Simulation summary

tetragonal Sn4PtIr (P4/mmm, No. 123)
functional: TM
remark: doubtful
energy of mixing from PtSn2 and IrSn2 in the Fm-3m structure: -30.19 meV/atom

tetragonal Al6AuLa (P4/mmm, No. 123)
functional: DFT-PBEsol
remark: without LO-TO splitting
highest zone-center phonon: 427 cm-1

monoclinic In2NiAgAu2 (C2, No. 5)
functional: MACE-MPA-0 (machine-learned potential)
formation energy: 0.0 eV/atom

orthorhombic Ir2NiCr3Zr6 (Cmmm, No. 65)
functional: DFT (r2SCAN)
volume: 17 Å³/atom